r2SCAN meta-GGA gives Sc$_{3}$Sb$_{2}$S [P-3m1, #164] an average Sc Bader charge of 1.59 e, an average Sb Bader charge of -1.58 e and an average S Bader charge of -1.61 e.

r2SCAN meta-GGA predicts that MgMo2O7 [P21/c] has an average Mg Bader charge of 1.78 e, an average Mo Bader charge of 2.76 e and an average O Bader charge of -1.04 e.

r2SCAN meta-GGA predicts that CdSbO$_{2}$Cl [P2$_{1}$/m, #11] has an average Cd Bader charge of 1.31 e, an average Sb Bader charge of 1.94 e, an average O Bader charge of -1.28 e and an average Cl Bader charge of -0.69 e.

r2SCAN meta-GGA predicts that Rh3ZnGa2 [P4/mmm] has an average Rh Bader charge of -0.62 e, an average Zn Bader charge of 0.48 e and an average Ga Bader charge of 0.69 e.

r2SCAN meta-GGA gives MgCoSn [Pnma, #62] an average Mg Bader charge of 1.55 e, an average Co Bader charge of -0.87 e and an average Sn Bader charge of -0.68 e.

r2SCAN meta-GGA predicts that NbP$_{2}$O$_{7}$ [Pca2$_{1}$, #29] has an average Nb Bader charge of 2.70 e, an average P Bader charge of 3.93 e and an average O Bader charge of -1.51 e.

r2SCAN meta-GGA gives Mo$_{2}$IrPt [Pmmm, #47] an average Mo Bader charge of 0.84 e, an average Ir Bader charge of -0.81 e and an average Pt Bader charge of -0.87 e.

r2SCAN meta-GGA gives Y$_{2}$Au$_{5}$Zn$_{3}$ [Cmc2$_{1}$, #36] an average Y Bader charge of 1.82 e, an average Au Bader charge of -0.93 e and an average Zn Bader charge of 0.33 e.

r2SCAN meta-GGA predicts that Sc$_{5}$Pd$_{2}$ [Ibam, #72] has an average Sc Bader charge of 1.30 e and an average Pd Bader charge of -3.26 e.

r2SCAN meta-GGA predicts that ZnZrF$_{6}$ [R-3, #148] has an average Zn Bader charge of 1.57 e, an average Zr Bader charge of 2.91 e and an average F Bader charge of -0.75 e.

r2SCAN meta-GGA gives LaZnSn$_{2}$ [P4/nmm, #129] an average La Bader charge of 1.39 e, an average Zn Bader charge of -0.14 e and an average Sn Bader charge of -0.62 e.

r2SCAN+rVV10 predicts that KNaPaTe3 [P21/m] has an average K Bader charge of 0.78 e, an average Na Bader charge of 0.86 e, an average Pa Bader charge of 1.92 e and an average Te Bader charge of -1.19 e.

r2SCAN meta-GGA gives Ta$_{2}$NiP [Amm2, #38] an average Ta Bader charge of 1.15 e, an average Ni Bader charge of -0.88 e and an average P Bader charge of -1.42 e.

r2SCAN meta-GGA predicts that Zr10Al3Sb3 [P-62m] has an average Zr Bader charge of 0.97 e, an average Al Bader charge of -1.41 e and an average Sb Bader charge of -1.81 e.

r2SCAN meta-GGA gives LaY$_{3}$Al$_{4}$ [P4/mmm, #123] an average La Bader charge of 0.99 e, an average Y Bader charge of 1.37 e and an average Al Bader charge of -1.28 e.

r2SCAN+rVV10 gives Sr$_{2}$SnSb$_{4}$ [P-4m2, #115] an average Sr Bader charge of 1.38 e, an average Sn Bader charge of 0.26 e and an average Sb Bader charge of -0.76 e.